We ran HSE06 on r2SCAN geometries on an O atom (neighbours Ga at 1.86 Å (which has 4 O), Zn at 2.00 Å (4 O), In at 2.19 Å (5 O), In at 2.57 Å (4 O); 2.23 Å from the defect) at an O vacancy (charge 0; the missing O was bonded to 2 In and 1 Ga; nearest metals In at 1.5 Å, In at 2.0 Å, Ga at 2.1 Å, Ga at 3.2 Å and Zn at 3.4 Å) in amorphous In-Ga-Zn-O (In:Ga:Zn = 2:1:2) (remark: such values missed their lab check; a learned potential made the glass; the sign means little, as η is near 1) and found that its ¹⁷O C_Q is 3.57 MHz and its EFG asymmetry parameter η is 0.86.

We ran DD-r2SCAN on S on As's site next to a vacancy of Ga in zinc-blende GaAs in F-43m (in its lowest form at each charge) and found that its (1-/2-) charge transition level above the VBM is 0.51 eV, its d(E_T − E_V)/dp, -1/-2 level is -6 meV/GPa and its rate of change with pressure of E_C − E_T for the (-1/-2) level is 120 meV/GPa.

When the aqueous cleavage of the Si-H bond of Si(SiH3)(OH)2-H (a cluster model of silicon) by F⁻ with NH4⁺ (3 further explicit waters, etchant at 1 mol/L, its parts already together, associative path) is calculated with B3LYP-D4/C-PCM (remark: this method missed its lab check), the G(top) − G(bottom) at 25 °C for the two points that set the ωB97M-V barrier is 74.9 kJ mol⁻¹.

When the aqueous [CeF3(OH)(H2O)3] complex (seven-coordinate pentagonal bipyramid, singlet spin state) is calculated with B3LYP-D4/C-PCM with no outer waters, the d(O–H) of the most positively charged hydrogen is 0.971 Å, the ZPVE is 227.5 kJ mol⁻¹ and the CN_Ce is 7.

We ran hybrid DFT (HSE06) on P21/c-phase Hf0.5Zr0.5O2 with 6.25% of the cation sites taken by Al and 3.12% of the anion sites taken by H (zero stress, one Hf15Zr15Al2O62H2 special quasirandom structure (SQS)) (remark: not checked against measurements) and found that its computed electronic band gap (counting any defect levels) is 5.15 eV.

We ran ωB97M-V//ωB97X-D3(BJ) on the reactant complex of the gas-phase oxidative addition CoCl2 + CH3CH2I → Co(C2H5)Cl2I (quartet) (remark: not checked against measurements) and found that its ΔH_298 with respect to the isolated reactants is -62.4 kJ mol⁻¹.

When a vertically stacked bilayer of SnSSe over ZrS2 (SnSSe ordered Se-Sn-S from below) in AbC CbA stacking (stacking listed bottom to top, anions in uppercase, layers strained to a common in-plane lattice constant) is calculated with rev-vdW-DF2 (remark: not checked against measurements; sensitive to the choice of valence shells), the total energy relative to the AbC AcB stacking is 72.60 meV per unit cell and the spacing of the atomic planes bounding the van der Waals gap is 3.562 Å.

When an intermediate of the gas-phase ligand exchange Nb((CH3)3CN)(N(CH3)2)3 + BCl3 → Nb((CH3)3CN)(N(CH3)2)2Cl + BCl2N(CH3)2 (singlet spin state, old bonds retained alongside the new) is calculated with PW6B95-D3(BJ)//ωB97X-D3(BJ) (remark: not checked against measurements), the ΔH_298 with respect to the isolated reactants is -184.5 kJ mol⁻¹.

We ran RPBE on substitutional Cu on a Si site at the tetragonal MoSi2(110)/bcc Ta(110) coincidence interface (one solute atom per 1.06 nm², with Ta strained 1.4% and -3.1% to fit a 3:7 surface-cell match at 24.7° rotation) (remark: not checked against measurements; an idealized interface, with no sites tried inside the Ta) and found that its E_seg at the most stable segregation site, relative to a substitutional site in bulk MoSi2 (negative if bound) is -0.17 eV.

When the reaction HCOOH* → HCOO* + H* on Ru(10-15) precovered with 1.8 PhEt per nm² (1.69 nm² cell, PhEt: ethylbenzene) is calculated with r2SCAN+rVV10//rev-vdW-DF2 (remark: the same calculation in rev-vdW-DF2 missed its lab check on clean surfaces' barriers), the E_TS − E(separately adsorbed products) is 2.22 eV.

We ran r2SCAN+rVV10 on a C atom (in C5H7CuO2; bonded to O and 2 C, and to W of the surface) of the adsorbed product of the step Cu(acac)2 → Cu(acac)* + acac* on adsorbate-free W (110) facet (adsorbate coverage of 0.88 per nm²) (remark: the product may have lower forms) and found that its d(C–O) is 1.44 Å, its smallest bond length d(C–C) is 1.51 Å, its longest C-C bond distance is 1.56 Å, its C–W bond length to the surface is 2.24 Å and its height along the surface normal, measured from the adsorbate-free slab's topmost heavy atom is 2.1 Å.

When O on N's site with added H near the interface of Si3N4 on the polar faces of Al0.25Ga0.75N (Al0.25Ga0.75N side of interface 1 with Si3N4 (Al0.25Ga0.75N(0001), metal polarity), distance 4.1 Å) is calculated with HISS (remark: one site in one model; shallow levels aren't counted; the passivant doesn't stay bonded at the defect; its depth differs with its charge), the thermodynamically stable charge state for E_F at the Al0.25Ga0.75N valence band maximum is 2 e and the stable charge state at the CBM of Al0.25Ga0.75N is 0.00 e.

We ran r2SCAN ΔSCF on r2SCAN+rVV10 geometries on a surface Zr atom (bonded to 6 O, and to F of the adsorbate; 0.8 Å below the adsorbate-free surface's top heavy atom; one of 2 alike) beside reacted CF2 (split into CF (on O and Zr) and F (on Zr)) on pristine monoclinic ZrO2(-111) (adsorbate coverage of 0.75 per nm²) (remark: its lab check passed, but had no case like this; other products may be lower; less sure for a transition metal in a compound) and found that its Zr 3d5/2 BE shift from the substrate signal is 0.00 eV, its initial-state contribution to the Zr 3d5/2 core-level shift relative to the substrate peak is -0.12 eV and its Zr 3d5/2 core-level shift from the substrate line (final-state part only) is 0.12 eV.

We ran transition-state theory on RPBE with PBEsol's prefactor on a single Fe adatom at a triangular-microfacet step edge (B step) on the (111) face of Pd (remark: the same calculation in r2SCAN+rVV10 missed its lab check on barriers; the adatom is metastable, as it's lower once it enters or rearranges the surface; the slab's magnetism may be an artefact) and found that its terrace diffusion hop rate per path at 25 °C is 3e+10 s⁻¹ and its terrace diffusion hop rate per path at 100 °C is 7.6e+10 s⁻¹.

We ran rev-vdW-DF2 on SiHCl3 adsorbed on the CH3O-precovered Si-terminated TaSi2(10-12) surface (7.9 CH3O/nm²) (surface cell area 1.53 nm²) (remark: this method missed its lab check on clean surfaces; the surface itself rearranges; the layer rearranges into a lower form than its reference; an adsorbed state may be short-lived; the layer has a lower arrangement that the search missed; the search may have missed a lower arrangement of the layer; may include a further rebuilding of the surface) and found that its E_ads (negative if bound) is -0.48 eV.

We ran DD-r2SCAN on a fluorine-for-oxygen substitution complexed with a fluorine-for-oxygen substitution in θ-Al2O3 in C2/m (global-minimum configuration found for each charge state) (remark: not checked against measurements) and found that its relaxation volume for q = -1, E_F at the VBM is 8.5 Å^3 and its defect relaxation volume in charge state -1 at E_F = E_CBM is 1.2 Å^3.

We ran HSE06 (relaxed in HSE06) on F_O in amorphous In-Ga-Zn-O (In:Ga:Zn = 1:1:2) (O site originally coordinated by Ga (1.83 Å) and three Zn (1.95, 1.97 and 2.05 Å)) (remark: a learned potential made the glass; not checked against measurements; one site in one model) and found that its Fermi level, counted upwards from the conduction band minimum, at which the ion takes two electrons and parts into a neutral O vacancy and a distant ion (charge +1) is 0.29 eV.

When the band of the Si-H stretch of SiH2 bonded to three Ir (the lower in wavenumber of 2 such; one mode per cell) at the reacting site before the step SiH3* → SiH2* + H* (earlier: SiH4 dissociates at its bond to H) on bare Ir(111) (1.0 nm² cell) is calculated with r2SCAN+rVV10 (remark: one H had left the Si atom beforehand, which the equation doesn't show), the bond length averaged over the stretching bonds is 1.496 Å and the Cartesian interatomic force constant along the bond is 15.0 eV/Å².

We ran rev-vdW-DF2 on a single V adatom on F-terminated Si(111) (one F per surface Si atom) (remark: the same calculation in r2SCAN+rVV10 missed its lab check on metal adatoms; an idealized termination) and found that its ΔE_ads from the free atom (negative = exothermic) is -2.237 eV.

When gaseous CoCp(CO)(CNMe) (name: carbonyl(cyclopentadienyl)(methyl isocyanide)cobalt) is calculated with ωB97M-V//ωB97X-D3(BJ) (remark: not checked against measurements; the double hybrid and the other functionals disagree), the adiabatic ionization potential is 5.90 eV.

We ran harmonic transition-state theory on optB88-vdW//rev-vdW-DF2 on the Si3H8* → SiH3SiHSiH3* + H* step on Si-terminated NiSi2(111) at a CH2CHCH2 precoverage of 5.2 nm⁻² (surface cell area 1.15 nm²) (remark: the same calculation in rev-vdW-DF2 missed its lab check on clean surfaces' barriers; the surface itself rearranges; the layer has a lower arrangement that the search missed; the layer rearranges into a lower form than its reference; the search may have missed a lower arrangement of the layer; the barrier may be too low, as DFT didn't follow the whole path) and found that its log₁₀ of the forward rate constant k_f (s⁻¹) at 200 °C is -4.6, its log₁₀ of the forward rate constant k_f (s⁻¹) at 300 °C is -1.9, its log₁₀ of the forward rate constant k_f (s⁻¹) at 400 °C is 0.1 and its log10 k_b (s⁻¹ per site, unit coverages) at 300 °C is 4.6.

When the reaction Ta((CH3)3CN)(HN(CH3)2)(N(CH3)2)2N* → Ta((CH3)3CN)(N(CH3)2)2N* + HN(CH3)2* on N-terminated ε-TaN(10-11) is calculated with rev-vdW-DF2, the d_TS(Ta-N), breaking bond is 3.18 Å, the modulus of the imaginary harmonic frequency of the transition structure on a rigid slab is 76 1/cm, the total net Bader charge of the adsorbed species in the TS geometry is -0.98 e and the ΔE_ZPE‡ for the forward reaction is -0.06 eV.

When a surface O atom (bonded to 2 Hf, and to Si of the adsorbate; 0.5 Å below the adsorbate-free surface's top heavy atom) beside intact adsorbed Si(OEt)4 on bare monoclinic HfO2(001) (coverage 0.95 per nm²) is calculated with r2SCAN ΔSCF on r2SCAN+rVV10 geometries (remark: its lab check passed, but had no case like this; the surface is metastable, as it has a lower form; partly dissociated, with a bond stretched by over 18%; at best metastable, as a reacted form is lower), the O 1s core-level binding energy (CLBE, from the surface's pre-adsorption vacuum level, aligned to one measured peak) is 536.38 eV, the O 1s BE shift from the substrate signal is 0.33 eV, the initial-state contribution to the O 1s core-level shift relative to the substrate peak is -0.16 eV and the O 1s core-level shift from the substrate line (final-state part only) is 0.49 eV.

When near-interface C_Si–H complex in the SiO2/4H-SiC(11-20) system (interface 1, 2.3 Å inside the 4H-SiC) is calculated with DFT (r2SCAN) (remark: one site in one model; not checked against measurements), the binding energy of H (positive for bound) referenced to the H interstitial 6.8 Å deep in 4H-SiC, E_F at midgap of 4H-SiC is 2.02 eV and the binding energy of H (positive for bound) referenced to the H interstitial 6.8 Å deep in 4H-SiC, E_F at the conduction-band minimum of 4H-SiC is 1.16 eV.

We ran LC-ωPBE-D3(BJ)/SMD//B3LYP-D4 on aqueous-phase scission of the aluminum–oxygen bond in AlCl2(H2O)-OAl(OH)2(H2O) (a molecular model for Al2O3) by the HF2⁻ ion (3 additional explicit water molecules, 1 M etchant, pathway in which the metal first binds the incoming group) (remark: this method missed its lab check; includes the metal's uptake of water; the metal may hold too few waters; forms with a further bridge, which can be much lower, were left out) and found that its Gibbs free energy of the product complex relative to the separated reactants at 25 °C is -54.9 kJ mol⁻¹.

When an O vacancy with one H 3.5 Å away (charge 0; as H on metal; the missing O was bonded to 1 In, 1 Ga and 2 Zn; the metals nearest to the vacant site are In at 1.7 Å, In at 2.2 Å, In at 2.3 Å, Zn at 2.9 Å and Ga at 3.4 Å) in amorphous In-Ga-Zn oxide (In:Ga:Zn = 4:2:3) is calculated with DFT (r2SCAN) (remark: not checked against measurements; a learned potential made the glass; this form is never the stable one in HSE06), the standard deviation of the full EPR spectrum due to In, Ga and H hyperfine splittings is 238.7 mT, the rms width of the whole ESR spectrum from In, Ga and H hyperfine coupling with the dominant nucleus omitted is 58.2 mT and the normalized participation ratio of the spin density (~170-atom cell) is 0.063.

We ran r2SCAN molecular dynamics on one impact of a neutral 5 eV Cl atom on bare Mo(110) (incident along the normal, on a line that passes 0.87 Å from Mo at the top and 0.84 Å from Mo 2.1 Å below the top, slab at 0 K, depths below the host's highest atom, negative above it) (remark: one trajectory, not a mean) and found that its kinetic energy (KE) of the bombarding particle after 1.3 fs is 7.11 eV, its kinetic energy (KE) of the bombarding particle after 11.1 fs is 8.17 eV, its kinetic energy (KE) of the bombarding particle after 20.4 fs is 8.78 eV, its kinetic energy (KE) of the bombarding particle after 32.3 fs is 2.76 eV, its kinetic energy (KE) of the bombarding particle after 46.8 fs is 4.24 eV and its kinetic energy (KE) of the bombarding particle after 59.9 fs is 4.31 eV.

When O vacancy in the vicinity of the a-SiO2/a-La2O3 interface (1.2 Å into the amorphous SiO2 from interface 1, total charge 0, reaction: Si-Si + H2O → Si-OH + H-Si) is calculated with hybrid DFT (HSE06) (remark: one path at one site in one model; the reactants have a lower arrangement; not checked against measurements), the energy of the initial state with respect to the neutral site plus free H2O is -0.06 eV.

When solid Fe(C15H23Si2)2 (C15H23Si2 has SMILES C[Si](C)(C)c1cc([Si](C)(C)C)[c-]2ccccc12) (crystalline molecular solid, P21/c symmetry, primitive-cell Z = 4) is calculated with rev-vdW-DF2, the calculated density is 1.201 g cm⁻³ and the lattice constant along the unique axis is 10.081 Å.

When Mg on Si's site next to interstitial H in β-Si3N4 in P63/m (in its lowest form at each charge) is calculated with hybrid DFT (HSE06) (remark: the pair may not be bound; not checked against measurements), the minimum principal component of the elastic dipole tensor, charge state -3, Fermi level at the valence band maximum (positive for expansion) is 18.1 eV, the P_2 (principal elastic dipole components ordered P_1 ≤ P_2 ≤ P_3, positive = expansive), q = -3, E_F = E_VBM is 23.4 eV and the highest principal component of the elastic dipole tensor, P_max (charge state -3, Fermi level at the valence band maximum, positive for expansion of the host) is 28.0 eV.

When pyridine adsorbed on GaN(0001), with three Cl for every four top Ga atoms (molecularly adsorbed at 0.95 per nm²) is calculated with r2SCAN+rVV10 (remark: the slab has an unscreened polarization field), the minimum nonbonded C(ads)···Cl(surf) distance is 3.38 Å.

When an O atom (bonded to 1 In and 3 Zn; 3.77 Å from the defect) at an O vacancy holding one H (charge +1; as H on metal; the missing O was bonded to 2 In and 2 Zn; nearest metals In at 1.9 Å, Zn at 2.0 Å, Zn at 2.2 Å, In at 3.0 Å and Ga at 3.0 Å) in amorphous In-Ga-Zn-O (In:Ga:Zn = 1:1:4) is calculated with HSE06 on r2SCAN geometries (remark: such values missed their lab check; a learned potential made the glass), the ¹⁷O C_Q is 2.77 MHz.